First-principles data

With hybrid DFT (HSE06), we obtain for MgAs2O6 (space group P-421m) a calculated band gap of 1.95 eV.
With rev-vdW-DF2, we obtain for tetragonal Ta2Si (space group I4/mcm, #140) ([110] axis strained uniaxially by +1.6%) a calculated band gap of 0.00 eV. In experiments on unstrained Ta2Si (I4/mcm), the band gap is 0 eV (metallic, no gap).
Calculations on triclinic C9H8BrNO (space group P-1, #2) (pressure: 4 GPa) with r2SCAN0 yield a calculated band gap of 4.80 eV.
Calculations on rhombohedral ScCsO2 (space group R-3m, #166) with DFT (LDA) yield a calculated band gap of 2.10 eV.
With HSE06@PBE, we obtain for monoclinic WHfO5 (space group C2/m, #12) (ε = +1% along [001], all other strain components zero) a calculated band gap of 3.78 eV.
With HSEsol, we obtain for tetragonal Ga2Al4FeSc2 (space group I4/mmm, #139) (with the lattice vectors of Sc2FeAl4Si2) a calculated band gap of 0.00 eV.
With HSE03, we obtain for tetragonal AgPd3Hf2 (space group P4mm, #99) a calculated band gap of 0.00 eV.
With DFT (r2SCAN), we obtain for CmO2 (space group Fm-3m) (remark: doubtful) a calculated band gap of 0.00 eV.